At the r2SCAN+rVV10 with HSE06 band edges level, P at an interstitial site (P_i) in ordered GeSe0.75S0.25 (P-1) (chemically ordered alloy) (remark: a lower state may be missing) shows a zero phonon line (electron capture at charge +2) of 1.27 eV, a relaxation energy (electron capture at charge +2) of 0.26 eV, a mean phonon energy (electron capture at charge +2) of 21 meV, a lower bound on the Huang Rhys factor (electron capture at charge +2) of 12.0, a classical barrier to nonradiative capture (electron capture at charge +2) of 1.01 eV and an emission width at 300 K (electron capture at charge +2) of 0.28 eV.